DFT results

r2SCAN+rVV10 gives tetragonal AlInNa₂S₄ (I4̄, tetragonal) a formation energy of -1.2 eV/atom. DFT (r2SCAN) gives cubic BaFeO₃ (Pm3̄m, cubic) a formation energy of -2.2 eV/atom. DFT (r2SCAN) gives palmierite-type O₈P₂Sr₃ a formation energy of -3.2 eV/atom. In the lab, it shows a formation enthalpy of -987.3 kcal/mol (298 K). DFT (r2SCAN) predicts that W2OsB2 (Pnnm) has a formation energy of -0.3 eV/atom.